{"compound": "Si with 37% Ge, doped with 10^19.4 cm⁻³ Ga, grown at 750 °C", "method": "HSE (25% exact exchange in Si, 33% in Ge) defect energies with mass action", "base-10 logarithm of the hole concentration per cm³": 19.40, "chemical potential excess over saturation [eV]": -0.178}
{"compound": "tetragonal SmNiPdP₂", "space_group": "I4̄m2", "method": "r2SCAN", "remark": "4f levels left out", "calculated bandgap [eV]": 0.00}
{"compound": "monoclinic Sr(SCN)₂ (strontium thiocyanate)", "space_group": "C2/c", "method": "r2SCAN", "mass density [g cm⁻³]": 2.52, "energy above the lowest-energy combination of other phases [meV/atom]": 144, "crystal binding energy relative to isolated atoms [eV/atom]": 5.21}
{"compound": "orthorhombic PdPtGe", "space_group": "Pnma", "method": "r2SCAN", "mass density [g cm⁻³]": 12.54, "crystal binding energy relative to isolated atoms [eV/atom]": 5.00, "density of states at the Fermi level [per eV per atom]": 0.296}